Computed values

Crystal; Space group; Case; Method; Remark; Average Fermi velocity [10⁵ m/s]
AuLi3 intermetallic; Pm-3m; -; HSE; doubtful; 7.851
ordered W0.5Mo0.5Rh; Cmmm; -; OFR2; doubtful; 6.199
ordered AgSi0.5Sn0.5; P4/mmm; lattice parameters set to Ag2GaSn values; LDA; doubtful; 10.23
In2AgZn intermetallic; P4mm; -; WC; doubtful; 10.71
Ag2AuIn intermetallic; F-43m; -; LAK; doubtful; 13.82
ScLaAgCu intermetallic; F-43m; -; HSE; doubtful; 4.598
LiCu3 intermetallic; Pmm2; lattice parameters set to PdCu3 values; AM05; doubtful; 8.377
hafnium tantalum silicide (HfTaSi2); P4/mmm; lattice parameters set to HfTaAl2 values; HSE; doubtful; 5.341